First-principles data

formula, space group, system, functional, total oxygen spin population [electrons], total silicon spin population [electrons], total yttrium spin population [electrons]
α-quartz silicon dioxide, P3₂21, "Si-site Y, charge 0, spin 1/2, about C1 symmetry", r²SCAN on HSE06 geometries, 1.01, -0.01, -0.01